compound & space group & system & theory & remark & result \\
\hline
Zn on Ga's site near the interface of Al2O3 on GaN(0001) & - & 3.4 Å into the GaN from interface 1, the Ga face, (0001), of GaN against Al2O3 & TASK & one site in one model; the same calculation in HSE06 missed its lab check & ε(0/-1) − E$_{VBM}$, GaN 0.15 eV \\
regular Al atom (as a self-trapping site) near the interface of amorphous Al2O3 on amorphous InGaZn4O7 & - & within a-Al$_{2}$O$_{3}$, 3.7 Å beyond interface 2, first shell of 4 O & HSE06 & one site in one model & net spin moment, q = 0 0.00 Bohr magnetons \\
attack of HF$_{2}$⁻ in water that breaks the Si-Si bond of Si(OSiH$_{3}$)(SiH$_{3}$)$_{2}$-SiH$_{3}$ (a model cluster for native-oxide-covered silicon) & - & 3 additional explicit water molecules, 1 M etchant, associative pathway, not the lowest path found & ωB97M-V/SMD//B3LYP-D4 & this method missed its lab check & effective activation Gibbs energy at 25 °C (maximum rise above the lowest preceding minimum, reactants included) 75.4 kJ mol⁻¹ \\
GaN(0001), with three Cl for every four top Ga atoms & - & one impact of a neutral 50 eV Ar atom, incident along the normal, aimed at a point 0.1 Å from the highest atom, which is Cl, on a line that passes 0.13 Å from Cl 2.1 Å above the top and 0.40 Å from Ga at the top, slab at 0 K & r2SCAN molecular dynamics & one trajectory, not a mean & kinetic energy of all atoms neither sputtered nor reflected at the end of the run (475 fs) 13.01 eV; net potential energy gained by the end of the 475 fs simulation 20.34 eV; energy extracted by the damping forces emulating the rest of the solid over the whole 475 fs run 13.26 eV \\
WF$_{6}$(tetrahydrofuran) → WF$_{6}$ + tetrahydrofuran, isolated molecules & - & thf: tetrahydrofuran & B2GP-PLYP-D3(BJ)//ωB97X-D3(BJ) & not checked against measurements & bond dissociation energy D_0 0.26 eV \\
the aqueous cleavage of the Si-N bond of Si(SiH3)3-NHSiH3 (a cluster model of silicon-rich nitride) by H3PO4 & - & 3 further explicit waters, etchant at 1 mol/L, direct path with no adduct & LC-ωPBE-D3(BJ)/SMD//B3LYP-D4 & this method missed its lab check & relative Gibbs energy of the pre-reactive complex (25 °C, separated reactants as zero) 21.0 kJ mol⁻¹; free energy of the product complex with respect to the isolated reactants at 25 °C -26.4 kJ mol⁻¹ \\
ZnO & - & Na-Li pair (NaZn–LiZn), charge -1, spin 1/2, about C1 symmetry, nucleus: O with 2 Zn at 1.99 to 2.01 Å, 1 Li at 2.04 Å and 1 Na at 2.28 Å, with the most spin & HSE06 & - & ¹⁷O A$_{iso}$ -48.4 MHz; ¹⁷O dipolar hyperfine coupling T (A∥ = a$_{iso}$ + 2T) -125 MHz; eQV_zz/h at the ¹⁷O nucleus -14.3 MHz; asymmetry parameter η 0.24; spin density integrated over the atom's Voronoi cell 0.847 electrons; net s-electron spin within the atom's projector augmented-wave sphere 0.012 electrons \\
m-ZrO$_{2}$ & - & vacancy-Nb pair (VO–NbZr), charge -2, spin 1/2, on the O site with 4 Zr at a mean 2.21 Å, about C1 symmetry, nucleus: Zr with 6 O at 2.08 to 2.26 Å, 3.2 Å from the atom with the most spin & DD-PBE0 on HSE06 geometries & hardly checked against measurements for such a metal; the isotropic part is numerically unsure by about 3 MHz; the isotropic part lacks core polarization & ⁹¹Zr isotropic hyperfine coupling constant 16.7 MHz \\
α-cristobalite SiO2(101) with 4.9 OCH3 per nm² & - & etch step (*O)3Si(OCH3) + HF(g) + HF(g) → (*O)2SiF(OCH3) + *OH + HF(g) (HF breaking the Si-O back bond, with a second HF as the proton's relay), 1.63 nm² cell & HSE06-D3(BJ)//r2SCAN+rVV10 & r2SCAN+rVV10 missed its lab check on barriers & ΔE‡ relative to the adsorbed reactants 1.32 eV; energy of the transition state with respect to the infinitely separated reactants 0.40 eV; transition-state energy relative to the adsorbed products 0.26 eV \\
4H-SiC(000-1), with one H on each top C atom, after replacing 1.0 H per nm² by Br & - & 0.98 nm² cell & r2SCAN+rVV10 & on the hexagonally stacked one of this polytype's two terraces & number of back bonds broken in the simulation cell 0 \\
aqueous-phase F⁻ plus NH$_{4}$⁺ step cleaving the Ge-Ge bond of Ge(GeH$_{3}$)$_{2}$(OH)-GeH$_{3}$ (cluster representation of germanium) & - & 3 extra explicit H2O, [preassociated etchant] = 1 M, direct route, no adduct & LC-ωPBE-D3(BJ)/SMD//B3LYP-D4 & this method missed its lab check; ωB97M-V's barriers for Ge and SiGe are far above those from measured etch rates & effective activation Gibbs energy at 25 °C (maximum rise above the lowest preceding minimum, reactants included) 142.2 kJ mol⁻¹; decadic logarithm of the Eyring–Polanyi rate per bond in s⁻¹ at 25 °C with the pre-formed etchant complex at 1 mol dm⁻³ -12.1 \\
reaction MoH2(EtCp)2* → MoH2(cyclo[C(CH2CH2)CHCHCHCH])(EtCp)* + H* on Mo(110) & - & - & r2SCAN+rVV10//rev-vdW-DF2 & the same calculation in rev-vdW-DF2 missed its lab check; an adsorbate's ring lies on the surface, and has nearly left its metal; it probably has a faster way to split & activation energy from the adsorbed reactant 0.72 eV \\
Cu(111) with no preadsorbed species & - & band of the symmetric C-H stretch of CH3 bonded to Si (3 modes per cell) at the reacting site after the step SiMe3(NMe2) → SiMe3* + NMe2*, cell area 0.9 nm² & r2SCAN+rVV10 & such values missed their lab check in r2SCAN+rVV10; the product may have lower forms & harmonic freq. (intensity-weighted avg.) 2977 1/cm; anharmonic frequency (Morse estimate) 2842 1/cm; harmonic frequency with H replaced by D 2136 1/cm \\
AlH$_{3}$(N(CH$_{3}$)$_{3}$)/Pt(111) & - & - & r2SCAN+rVV10//rev-vdW-DF2 & the same calculation in rev-vdW-DF2 missed its lab check & E$_{ads}$ (negative if bound) -0.62 eV; ΔE$_{form}$ (ref. Al(s), CH$_{4}$(g), NH$_{3}$(g), H$_{2}$(g)) 2.31 eV \\
gaseous CoCp(vtms)⁻ & - & anion of: (cyclopentadienyl)(vinyltrimethylsilane)cobalt & ωB97M-V//ωB97X-D3(BJ) & - & spin multiplicity of the lowest electronic state 2 \\
a free-standing (101) film of 6 cation layers cut from tetragonal (P42/nmc) ZrO2 & - & indexed on a 3.6 × 3.6 × 5.2 Å cell, bare, doped with 2 Lu for Zr and 1 O vacancy per 45 Å² cell, dopants in the outermost cation layer & LDA on r2SCAN+rVV10 geometries & the same calculation in r2SCAN+rVV10 missed its lab check; the doped film is only metastable with the dopants in the middle & ΔE$_{seg}$(Lu) relative to the middle of the film, < 0 if favorable -0.324 eV per Lu \\
H$_{2}$O(ads) → OH(ads) + H(ads) on Me-amd-precovered (3.1 nm⁻²) Ru(0001) & - & 1.59 nm² cell, Me-amd: N,N'-dimethylacetamidinate & rev-vdW-DF2 & this method missed its lab check on clean surfaces' barriers; the clean surface's cell may differ in width & change in transition-state energy from the clean surface, with both energies relative to the gas -0.21 eV \\
clean GaAs(001) beta2(2x4) & - & reaction H2O(g) → OH* + H* (dissociative adsorption; OH goes to the Ga atom and H to the As atom) at a threefold atom at the trench's edge and the dimer atom that it bears (bare Ga and bare As), 2.55 nm² surface cell & rev-vdW-DF2//r2SCAN+rVV10 & not checked against measurements & pre-reaction adsorption energy, negative when bound -0.67 eV; energy change on going from the separated reactants to the product -0.38 eV \\
MgO & - & Na-B pair (NaMg–BMg), charge +1, spin 1/2, about C1 symmetry, nucleus: Na with 6 O at 2.20 to 2.28 Å, part of the defect, 2.27 Å from the atom with the most spin & HSE06 & the isotropic part lacks core polarization & ²³Na Fermi contact term -2.37 MHz; anisotropic ²³Na hyperfine constant b (A∥ = a + 2b) 2.47 MHz \\
HfZrO4 & Pc & S on O's site, on the O site with 1 Hf + 2 Zr neighbours at a mean 2.11 Å, net spin 0 μB at charge 0 and 1 μB at charge -1, in a metastable form at charge 0 & HSE06 & from an extrapolated curve; such barriers missed their lab check, and real ones can be far lower & classical barrier for electron capture at charge state 0 (configuration-coordinate diagram) 0.04 eV; Marcus electron-capture barrier, q = 0 0.06 eV \\
dissociation of [Ce(H$_{3}$SiO$_{4}$)$_{2}$(H$_{2}$O)$_{6}$]⁺ into [Ce(H$_{3}$SiO$_{4}$)$_{2}$(OH)(H$_{2}$O)$_{4}$], H$_{2}$O and H⁺ in water & - & ligand, in any protonation state: silicate & r2SCAN-D4/SMD//B3LYP-D4 with 12 explicit outer waters & the same calculation in ωB97M-V/SMD missed its lab check; the method's mean absolute error on like measurements is 2.6 log units; Ce's f orbital was held fixed, which can move it by several kJ/mol & negative base-10 logarithm of the acid dissociation constant at 25 °C 8.4 \\
zinc-blende GaP & F-43m & vacancy of Ga next to interstitial H, charge -2, atom: Ga with 4 P at 2.31 to 2.39 Å, 3.8 Å from the defect & r2SCAN ΔSCF & such values missed their lab check, which had only other elements; one k-point can split like atoms by about 0.3 eV & Ga 2p core-level shift relative to the perfect crystal -0.76 eV; initial-state component of the gallium 2p XPS chemical shift, referenced to the defect-free host -0.75 eV; final-state term of the Ga 2p CLS (referenced to the defect-free bulk) -0.01 eV \\
Ge–Ge bond breaking in Ge(OGeH$_{3}$)(GeH$_{3}$)$_{2}$–GeH$_{3}$ by HF$_{2}$⁻ in aqueous medium, a molecular model of germanium covered by its native oxide & - & 3 additional explicit water molecules, 1 M etchant, direct pathway without adduct formation & LC-ωPBE-D3(BJ)/SMD//B3LYP-D4 & this method missed its lab check; the change with temperature is unreliable; ωB97M-V's barriers for Ge and SiGe are far above those from measured etch rates & log10 of the per-bond transition state theory rate in s⁻¹ at 80 °C in 1 M etchant -9.5 \\
aqueous conversion of [Sr(C4H4O6)(OH)(H2O)5]⁻ (distorted pentagonal bipyramidal, singlet, ligand bound by 1 carboxyl O, protonated at alcohol O ×2) to [Sr(C4H4O6)(OH)(H2O)4]⁻ (capped octahedral, singlet, ligand bound by 2 carboxyl O, protonated at alcohol O ×2) & - & balanced by liquid water; ligand, in any protonation state: L-tartrate & LC-ωPBE-D3(BJ)/SMD//B3LYP-D4 with no outer waters & not checked against measurements & change in standard Gibbs free energy at 25 °C 3.9 kJ mol⁻¹ \\